DFT results

sodium aluminum sulfate (NaAl(SO$_4$)$_2$) (space group C2/m, No. 12) by r²SCAN -> ρ$_{calc}$ 2.90 g cm⁻³, E$_{compound}$ − E$_{competing}$ phases -5 meV atom⁻¹, cohesive energy (E$_{coh}$) 4.76 eV atom⁻¹ [observed: density 2.85 g/cm³ (monoclinic)]
Hf$_5$ZrN$_6$ (space group P3m1, No. 156) by r²SCAN -> ρ$_{calc}$ 12.63 g cm⁻³, E$_{compound}$ − E$_{competing}$ phases 42 meV atom⁻¹, cohesive energy (E$_{coh}$) 7.41 eV atom⁻¹, Fermi-level density of states 0.30 per eV per atom
Pd$_4$Cu (space group I4/mmm, No. 139) by r²SCAN -> ρ$_{calc}$ 11.37 g cm⁻³, E$_{compound}$ − E$_{competing}$ phases 4 meV atom⁻¹, cohesive energy (E$_{coh}$) 4.10 eV atom⁻¹, Fermi-level density of states 1.29 per eV per atom
La2Sb (space group I4/mmm) by r²SCAN -> ρ$_{calc}$ 6.70 g cm⁻³, E$_{compound}$ − E$_{competing}$ phases -33 meV atom⁻¹, cohesive energy (E$_{coh}$) 4.55 eV atom⁻¹, Fermi-level density of states 0.89 per eV per atom [observed: density 6.87 g/cm³ (298 K, X-ray density)]
CoCu$_{47}$Sn$_{16}$ (space group Cm, No. 8) by GGA-PBEsol -> ρ$_{calc}$ 9.30 g cm⁻³, E$_{compound}$ − E$_{competing}$ phases 19 meV atom⁻¹, Fermi-level density of states 0.30 per eV per atom
TiFeNi$_{14}$ (space group P4/mmm, No. 123) by r²SCAN -> ρ$_{calc}$ 8.88 g cm⁻³, E$_{compound}$ − E$_{competing}$ phases 43 meV atom⁻¹, cohesive energy (E$_{coh}$) 4.74 eV atom⁻¹, Fermi-level density of states 1.12 per eV per atom
hcp cadmium by r²SCAN -> ρ$_{calc}$ 8.44 g cm⁻³, cohesive energy (E$_{coh}$) 1.07 eV atom⁻¹, Fermi-level density of states 0.229 per eV per atom [observed: density 8.6 g/cm³ (hcp, 298 K), cohesive energy 1.16 eV per atom (hcp, 0 K)]
Cs$_2$Cd$_2$O$_3$ (space group P2$_1$/c, No. 14) by r²SCAN -> ρ$_{calc}$ 6.17 g cm⁻³, E$_{compound}$ − E$_{competing}$ phases 16 meV atom⁻¹, cohesive energy (E$_{coh}$) 2.94 eV atom⁻¹
YGaTeO$_6$ (space group P-31c, No. 163) by r²SCAN -> ρ$_{calc}$ 5.76 g cm⁻³, E$_{compound}$ − E$_{competing}$ phases -14 meV atom⁻¹, cohesive energy (E$_{coh}$) 5.17 eV atom⁻¹
Hf$_8$Zr$_4$CN$_7$ (space group R3m, No. 160), ISPIN = 1 by r²SCAN -> ρ$_{calc}$ 11.13 g cm⁻³, cohesive energy (E$_{coh}$) 7.27 eV atom⁻¹, Fermi-level density of states 0.333 per eV per atom
LiSiF$_5$ (space group C2/c, No. 15) by r2SCAN+rVV10 -> ρ$_{calc}$ 2.98 g cm⁻³, E$_{compound}$ − E$_{competing}$ phases 32 meV atom⁻¹, cohesive energy (E$_{coh}$) 4.94 eV atom⁻¹
Hf7Ta (space group P-6m2), no spin by r²SCAN -> ρ$_{calc}$ 13.69 g cm⁻³, cohesive energy (E$_{coh}$) 6.54 eV atom⁻¹, Fermi-level density of states 0.907 per eV per atom
Fe6GeSi (space group P4/mmm) by r²SCAN -> ρ$_{calc}$ 7.77 g cm⁻³, E$_{compound}$ − E$_{competing}$ phases 40 meV atom⁻¹, cohesive energy (E$_{coh}$) 4.67 eV atom⁻¹, Fermi-level density of states 0.72 per eV per atom
Cs$_2$HgF$_4$ (space group I4/mmm, No. 139) by r2SCAN+rVV10 -> ρ$_{calc}$ 5.91 g cm⁻³, E$_{compound}$ − E$_{competing}$ phases -5 meV atom⁻¹, cohesive energy (E$_{coh}$) 3.29 eV atom⁻¹
MgTe (space group F-43m), no spin by r2SCAN+rVV10 -> ρ$_{calc}$ 3.78 g cm⁻³, cohesive energy (E$_{coh}$) 3.19 eV atom⁻¹ [observed: MgTe (hexagonal, P63mc): density 3.86 g/cm³; MgTe (phase not stated): cohesive energy 132 kcal/mol (four-coordinate structure)]
Y2Nb2C3 (space group R-3m) by r²SCAN -> ρ$_{calc}$ 6.19 g cm⁻³, E$_{compound}$ − E$_{competing}$ phases 40 meV atom⁻¹, cohesive energy (E$_{coh}$) 6.82 eV atom⁻¹, Fermi-level density of states 0.35 per eV per atom
Th3Sn (space group Pm-3m) by r²SCAN -> ρ$_{calc}$ 11.22 g cm⁻³, E$_{compound}$ − E$_{competing}$ phases 40 meV atom⁻¹, cohesive energy (E$_{coh}$) 5.61 eV atom⁻¹, Fermi-level density of states 1.19 per eV per atom
CeInSb$_2$ (space group C222$_1$, No. 20) by r2SCAN+rVV10 -> ρ$_{calc}$ 7.25 g cm⁻³, E$_{compound}$ − E$_{competing}$ phases 31 meV atom⁻¹, cohesive energy (E$_{coh}$) 3.90 eV atom⁻¹, Fermi-level density of states 0.40 per eV per atom
Hf$_2$CuAs (space group P2$_1$/m, No. 11) by r²SCAN -> ρ$_{calc}$ 11.84 g cm⁻³, E$_{compound}$ − E$_{competing}$ phases 9 meV atom⁻¹, cohesive energy (E$_{coh}$) 5.57 eV atom⁻¹, Fermi-level density of states 0.52 per eV per atom
Be$_8$SnSi$_8$Sb$_{15}$ (space group C2, No. 5) by HSEsol -> ρ$_{calc}$ 4.88 g cm⁻³, E$_{compound}$ − E$_{competing}$ phases 64 meV atom⁻¹
Sc$_3$InO (space group Pm-3m, No. 221) by r2SCAN+rVV10 -> ρ$_{calc}$ 5.11 g cm⁻³, E$_{compound}$ − E$_{competing}$ phases -34 meV atom⁻¹, cohesive energy (E$_{coh}$) 5.28 eV atom⁻¹, Fermi-level density of states 0.64 per eV per atom
TiSi$_{15}$S$_{32}$ (space group I-4, No. 82) by B3LYP -> ρ$_{calc}$ 2.13 g cm⁻³, E$_{compound}$ − E$_{competing}$ phases 80 meV atom⁻¹
silver thioarsenate (Ag$_3$AsS$_4$) (space group Pmn2$_1$, No. 31) by r2SCAN+rVV10 -> ρ$_{calc}$ 5.02 g cm⁻³, E$_{compound}$ − E$_{competing}$ phases 10 meV atom⁻¹, cohesive energy (E$_{coh}$) 3.24 eV atom⁻¹
Hf$_2$ZrN$_2$ (space group R-3m, No. 166) by r²SCAN -> ρ$_{calc}$ 11.26 g cm⁻³, E$_{compound}$ − E$_{competing}$ phases 2 meV atom⁻¹, cohesive energy (E$_{coh}$) 7.25 eV atom⁻¹, Fermi-level density of states 0.27 per eV per atom